Computed values

rock-salt ScAs [Fm-3m] (+1.2% biaxial strain in the (001) plane) was studied in DFT (PBE), where its c-axis resistivity–mean free path product equals 38.86 10⁻¹⁶ Ω m².

AlB2-type zirconium diboride was studied in DFT (PBEsol), where its c-axis resistivity–mean free path product equals 24.35 10⁻¹⁶ Ω m².

Within DFT (PBEsol), hcp rhenium is found to have a c-axis resistivity–mean free path product of 4.475 10⁻¹⁶ Ω m².

alpha-titanium (under 4.5 GPa pressure) was studied in optB88-vdW, where its c-axis resistivity–mean free path product equals 9.587 10⁻¹⁶ Ω m².

Within DFT (PBEsol), TaC [P-62m] (on the lattice of TaN) is found to have a c-axis resistivity–mean free path product of 9.145 10⁻¹⁶ Ω m².

CuPt [P-6m2] was studied in DFT (PBEsol), where its c-axis resistivity–mean free path product equals 12.32 10⁻¹⁶ Ω m².

LiPt [P-6m2, no. 187] was studied in DFT (PBE), where its c-axis resistivity–mean free path product equals 28.68 10⁻¹⁶ Ω m².

Within DFT (PBEsol), HfNbTiN3 [I4mm] is found to have a c-axis resistivity–mean free path product of 22.09 10⁻¹⁶ Ω m².

ZrTi2C3 [P-3m1, no. 164] was studied in r2SCAN meta-GGA, where its c-axis resistivity–mean free path product equals 23.11 10⁻¹⁶ Ω m².

Pt2Si3 [P-3m1, no. 164] was studied in DFT (PBEsol), where its c-axis resistivity–mean free path product equals 11.34 10⁻¹⁶ Ω m².

AlB2-type titanium diboride (under 1.5 GPa pressure) was studied in DFT (PBEsol), where its c-axis resistivity–mean free path product equals 27.88 10⁻¹⁶ Ω m².

alpha-tantalum hemicarbide (under 3 GPa pressure) was studied in DFT (PBEsol), where its c-axis resistivity–mean free path product equals 19.84 10⁻¹⁶ Ω m².

NaCl-type hafnium carbide ((001)-plane biaxial strain: +1%) was studied in DFT-LDA, where its c-axis resistivity–mean free path product equals 29.14 10⁻¹⁶ Ω m².

AlB2-type hafnium diboride (under 2.5 GPa pressure) was studied in DFT (PBE), where its c-axis resistivity–mean free path product equals 22.62 10⁻¹⁶ Ω m².

TiNbB [P3m1, no. 156] (in the unit cell of TiNbC) was studied in DFT (PBEsol), where its c-axis resistivity–mean free path product equals 24.48 10⁻¹⁶ Ω m².